First-principles data

Formula  Symmetry  Case  Method  Remark  Result  measured
SrH4O2I2  C2/m  neutral O interstitial, 27-atom cell, from the pure elements  r2SCAN  -  energy of formation 0.57 eV  -
Mg3AgIn12  P4/mmm  neutral In vacancy (site 3 of 5), 32-atom cell  r2SCAN  -  N(E) within ~0.4 eV of EF 0.410 states/eV per atom  -
Pt3TiSSe7  No. 8  rhodium atom occupying a platinum lattice site (site 3 of 3), substitution level 1/6  rVV10  doubtful: it relaxed to a cell whose proportions differ from the given one's by over 8%  N(E) within ~0.4 eV of EF 0.227 states/eV per atom  -
Ba2PtCu  R3m  -  PBEsol  -  lowest zone-center optical phonon frequency (negative if imaginary) 54.16 cm-1  -
CrGeO4  No. 109  -  LDA  -  average volume per atom 9.1 Å³/atom  -
(11-20)-oriented Au2GeSb surface  No. 166  t_film = 5.9 Å  LDA  -  vacuum work function 4.96 eV  -
Hg3SeTe2  No. 44  -  HSE06  doubtful: it includes the strain energy of another functional's geometry  enthalpy of formation -0.29 eV/atom  -
(110)-oriented GaMn2Ge surface  No. 107  t_film = 7.7 Å  HSE06  -  N(E) within ~0.2 eV of EF 0.383 states/eV per atom; spin polarization near the Fermi level -36.93 %; maximum site-projected spin moment 4.183 μ_B  -
SrSiO3  No. 33  -  HSE06  -  enthalpy of formation -3.08 eV/atom  SrSiO3 (C2/c): formation enthalpy -1633.9 kJ/mol (298 K)
Pd2La2Mg  No. 127  -  r2SCAN  -  lattice parameter a 7.896 Å; c lattice constant 4.023 Å  a = 7.821, c = 4.075 Å (Mo2FeB2 type)
VTiHf3N5  No. 160  neutral hafnium vacancy (site 2 of 3), supercell size: 40 atoms  r2SCAN  -  mean outward NN displacement Δr around the defect 0.076 Å; largest displacement magnitude among host-lattice atoms 0.144 Å  -
ScNaK2F6  -  (100) slab, thickness ≈ 12 Å, H substituted for the outermost F  HSE06  -  calculated bandgap 4.21 eV  -
BiAuPd14  No. 123  neutral gold antisite on the palladium site (site 4 of 5), vs. pure elements, 32 atoms/cell  r2SCAN  -  energy of formation -0.27 eV  -
Bi3AgO4Br2  No. 38  tin atom occupying a bismuth lattice site (site 2 of 3), substitution level 1/9  r2SCAN+rVV10  -  ΔE_sub 0.45 eV  -
(101)-oriented Al4Fe5W surface  No. 123  t_film = 8.5 Å  PBEsol  -  surface formation energy 2.80 J m⁻²  -
Hf4CN3  P4/mmm  -  PBEsol  -  N(E) within ~0.4 eV of EF 0.266 states/eV per atom  -
Sc5GeSe3S2  No. 8  -  r2SCAN  -  ρ_calc 4.263 g/cm³; average nearest-neighbor distance 2.647 Å; lattice parameter a 12.05 Å; unit cell dimension b 5.364 Å; c lattice constant 7.603 Å; interaxial angle β in the conventional cell 108.5 deg  -
(11-20)-oriented AlIn4N2As3 surface  No. 160  t_film = 3.9 Å  HSE06  -  calculated direct gap Eg,dir 2.447 eV  -
Ga5InSb6  No. 156  neutral gallium vacancy (site 5 of 5), supercell size: 36 atoms  HSE06  -  calculated gap between the highest occupied and lowest unoccupied levels 0.000 eV; net spin magnetisation per cell 1 μ_B; maximum site-projected spin moment 0.171 μ_B  -
(11-20)-oriented AlInSbAs surface  No. 156  t_film = 13.0 Å  PBEsol  -  calculated direct gap Eg,dir 0.780 eV  -
(11-20)-oriented B2PSb surface  No. 160  t_film = 6.9 Å  vdW-DF-cx  doubtful: it includes the strain energy of another functional's geometry  surface formation energy 1.40 J m⁻²  -
Ni2CoFe  No. 164  -  HSE06  -  magnetic moment 1.65 μB per atom  -
(001)-oriented VZrSb surface  No. 139  t_film = 14.3 Å  HSE06  -  calculated bandgap 0.00 eV  -
Ni6PdFe  No. 187  manganese atom occupying a nickel lattice site (site 1 of 2), substitution level 1/18  HSE06  -  N(E) within ~0.4 eV of EF 0.287 states/eV per atom; spin polarization near the Fermi level -33.96 %; net spin magnetisation per cell 29.46 μ_B; maximum site-projected spin moment 3.986 μ_B  -
Cr2Ta2O11  No. 166  -  PET-OMat-S+D3(BJ) (machine-learned potential)  -  G_VRH 33.66 GPa; E_Hill 79.06 GPa; elastic stiffness constant C11 162.4 GPa; elastic stiffness constant C12 52.20 GPa; elastic stiffness constant C13 18.84 GPa; elastic stiffness constant C33 22.48 GPa  -
RhFe5  No. 164  neutral iron vacancy (site 3 of 3), supercell size: 36 atoms  r2SCAN  -  N(E) within ~0.4 eV of EF 0.586 states/eV per atom; spin polarization near the Fermi level -50.56 %; net spin magnetisation per cell 85.13 μ_B; maximum site-projected spin moment 2.922 μ_B  -
Zn3Pd  No. 139  -  LDA  -  N(E) within ~0.2 eV of EF 0.221 states/eV per atom; average electron speed at the Fermi level 10.50 10⁵ m/s  -
AlCo2SiGe2  No. 115  -  PBEsol  -  N(E) within ~0.4 eV of EF 0.585 states/eV per atom; E_mix (ref. CoSiGe and CoAlGe, both P4/nmm) -5.956 meV per atom  -
Ga6Cd3Zn2LiBa3  No. 5  -  HSE06  -  calculated bandgap 0.00 eV  -
Ni2MnMgN  No. 123  -  vdW-DF2  -  N(E) within ~0.4 eV of EF 0.794 states/eV per atom; spin polarization near the Fermi level -8.18 %; maximum site-projected spin moment 2.024 μ_B  -
Ni4Pt8V3Ta  No. 23  -  MACE-MPA-0 (machine-learned potential)  -  bulk elastic modulus 251 GPa  -
ZrCaP2O8  No. 12  -  MACE-MPA-0 (machine-learned potential)  -  G_VRH 42.70 GPa; E_Hill 104.1 GPa; polycrystalline Poisson's ratio ν (Hill average) 0.219; polycrystalline longitudinal sound velocity 6.082 km s⁻¹; polycrystalline transverse sound velocity 3.647 km s⁻¹; Debye temperature (elastic) 500.2 K  -